Calculated properties

rev-vdW-DF2 run on adsorbed SiH₃SiH₂ on tetragonal WSi₂(112) (Si termination, Si precoverage 9.6 nm⁻²), slab area 1.24 × 10⁻¹⁴ cm² per cell (remark: the surface itself rearranges) finished: shortest Si_ads–Si_surf distance = 2.37 Å, length of the longest Si-H bond within the adsorbed species = 1.50 Å, intramolecular Si–Si bond length of the adsorbed species = 2.35 Å
rev-vdW-DF2 run on SiClI–ScSi(010) adsorption system (scandium/silicon surface termination, Miller indices in the c < a < b setting) finished: shortest Si_ads–Si_surf distance = 2.63 Å, closest Si(ads)–Sc(surf) contact = 2.74 Å, closest I(ads)–Sc(surf) contact = 3.02 Å, d(Cl–Si) in the adsorbate = 2.18 Å, d(Si–I) in the adsorbate = 2.85 Å
rev-vdW-DF2 run on SiCl on the Co/Si-terminated CoSi(100) surface at an initial Si adatom coverage of 13.7 nm⁻², slab area 1.17 × 10⁻¹⁴ cm² per cell (remark: the surface itself rearranges) finished: shortest Si_ads–Si_surf distance = 2.35 Å, d(Si–Cl) in the adsorbate = 2.09 Å